Simulation summary

[r²SCAN-D4/SMD//B3LYP-D4] aqueous cleavage of the Si-O bond of Si(OSi(OH)3)2F-OSi(OH)3 (a cluster model of SiO2) by F⁻, plus 3 explicit H2O, etchant conc. 1 M, proceeding associatively (remark: this method missed its lab check; in ωB97M-V/SMD it lies below a neighboring minimum, so is no barrier from that side): Gibbs energy of the first transition state relative to the separated reactants (Si-F forms, 25 °C) = 8.1 kJ/mol